Simulation summary

interstitial O at the asymmetric 86° grain boundary (8 -9 1 5)/(4 -3 -1 -15) in hcp Ru, site ranked 136 of 143 from the most stable by a learned potential, 0.97 solute atoms per nm²
functional: r²SCAN
minimum O–Ru separation: 1.89 angstrom
q_Bader(O solute): -0.99 e
Voronoi volume of the oxygen solute atom: 10.1 Å³